{"formula": "RbGe (rubidium germanide)", "sg": "I4_1/acd", "xc": "derived from AMSET without the carriers' screening of phonons (r2SCAN's bands fitted to HSE06's, with spin-orbit coupling), and from the phonons' Boltzmann equation (r2SCAN)", "peak figure of merit with holes at 600 K for the lattice scaled from 300 K": 0.197}
{"formula": "ZnGaPS", "sg": "R3m", "xc": "derived from AMSET without the carriers' screening of phonons (r2SCAN's bands fitted to HSE06's, with spin-orbit coupling), and from the phonons' Boltzmann equation (r2SCAN)", "peak figure of merit with holes at 600 K for the lattice scaled from 300 K": 0.066}
{"formula": "LiGaSe2", "sg": "Pna21", "xc": "derived from AMSET without the carriers' screening of phonons (r2SCAN's bands fitted to HSE06's, with spin-orbit coupling), and from the phonons' Boltzmann equation (r2SCAN+rVV10)", "peak figure of merit with holes at 600 K for the lattice scaled from 300 K": 0.076}
{"formula": "RhSbTe", "sg": "P2_13", "xc": "derived from AMSET without the carriers' screening of phonons (r2SCAN's bands fitted to HSE06's, with spin-orbit coupling), and from the phonons' Boltzmann equation (r2SCAN)", "peak figure of merit with holes at 600 K for the lattice scaled from 300 K": 0.71}
{"formula": "Al2SiTe", "sg": "I-42d", "xc": "derived from AMSET without the carriers' screening of phonons (r2SCAN's bands fitted to HSE06's, with spin-orbit coupling), and from the phonons' Boltzmann equation (r2SCAN+rVV10)", "peak figure of merit with holes at 600 K for the lattice scaled from 300 K": 0.198}
{"formula": "Ga4Te3 (gallium telluride)", "sg": "Pnnm", "xc": "derived from AMSET without the carriers' screening of phonons (r2SCAN's bands fitted to HSE06's, with spin-orbit coupling), and from the phonons' Boltzmann equation (r2SCAN+rVV10)", "peak figure of merit with holes at 600 K for the lattice scaled from 300 K": 0.56}
{"formula": "ordered Cd0.8Zn0.2Se", "sg": "R3m", "xc": "derived from AMSET without the carriers' screening of phonons (r2SCAN's bands fitted to HSE06's, with spin-orbit coupling), and from the phonons' Boltzmann equation (r2SCAN+rVV10)", "peak figure of merit with holes at 600 K for the lattice scaled from 300 K": 0.183}
{"formula": "AgCuAl2S4 (silver copper aluminum sulfide)", "sg": "I-42m", "xc": "derived from AMSET without the carriers' screening of phonons (r2SCAN's bands fitted to HSE06's, with spin-orbit coupling), and from the phonons' Boltzmann equation (r2SCAN)", "peak figure of merit with holes at 600 K for the lattice scaled from 300 K": 0.292}